compound & space group & system & theory & result & observed \\
\hline
tetragonal InAl₂BN₄ & #111 & +2% [001] uniaxial strain & DFT (PBEsol) & volume per atom 10 Å³ per atom & - \\
AlB2-type ScB₂ & - & - & DFT (PBE) & formation energy per atom -0.8 eV/atom & formation enthalpy -63.3 kcal/mol, or -0.915 eV/atom (298 K) \\
trigonal ZrTi₂N₃ & #164 & - & DFT (PBEsol) & ρ(300 K) 16 uOhm cm & - \\
tetragonal LaIrSi₃ & #107 & -1% (001) biaxial strain & DFT (PBEsol) & c-axis resistivity scaling figure of merit (ρ0λ) 19.36 10⁻¹⁶ Ω m²; strain energy per atom 2.600 meV per atom; average of the two in-plane principal stresses (tension taken as positive) -2.384 GPa & - \\